Calculated properties

Q: What does TM give for Mn (space group Fm-3m)?
A: The mean density of states in a window of roughly ±0.4 eV centred on E<sub>F</sub> is 1.453 states/eV per atom.

Q: What does r2SCAN+D3(BJ) give for WVSe3Te (space group P3m1)?
A: The mean density of states in a window of roughly ±0.4 eV centred on E<sub>F</sub> is 0.221 states/eV per atom, the spin polarization near E<sub>F</sub> is -14.31 % and the maximum site-projected spin moment is 1.152 μ_B.